Computed values

With PBEsol, we obtain for TaSbO₅ in Cmcm a lowest zone-center optical phonon frequency (negative if imaginary) of 47.50 cm^-1.

With PET-OMat-S (machine-learned potential), we obtain for NbZrV2Si4 in Pmm2 a lowest zone-center optical phonon frequency (negative if imaginary) of 61.96 cm^-1.

Calculations on low quartz (silica) (+2% (0001) biaxial strain, out-of-plane dimension fixed) with PBE yield a lowest zone-center optical phonon frequency (negative if imaginary) of 77.80 cm^-1 and a mean electronic dielectric constant ε∞ of 2.369. Measurements on unstrained SiO2 (α-quartz, P3121) find an electronic permittivity of 2.4.

With PBE, we obtain for Ru₃Ta in Pm3̄m a lowest zone-center optical phonon frequency (negative if imaginary) of 116.4 cm^-1.